MgGaAlSe4 [I-4], at 1 GPa / r2SCAN / unit-cell edge length a 5.714 angstrom / c-axis lattice parameter 10.71 angstrom / mass per unit volume 4.148 g/cm^3 / mean nearest-neighbour distance 2.419 angstrom / shortest Ga–X distance (X in the first shell) 2.411 angstrom / longest Ga bond length in the first coordination shell 2.411 angstrom
W₂CoNi [Pmmm, orthorhombic], biaxially strained by +1.5% in the (001) plane / SevenNet-0 (machine-learned potential) / total energy per atom referenced to zero strain 6.124 meV/atom / ⟨σ∥⟩ (tension positive) 5.101 GPa
quartz-type BPO4 [P3121], +3% biaxial strain in the (0001) plane, other dimensions held / MACE-MPA-0 (machine-learned potential) / total energy per atom referenced to zero strain 9.450 meV/atom / ⟨σ∥⟩ (tension positive) 4.592 GPa
Ge₂SSe, ultrathin sheet, isotropic in-plane strain of -1% / optB88-vdW / electron affinity 3.35 eV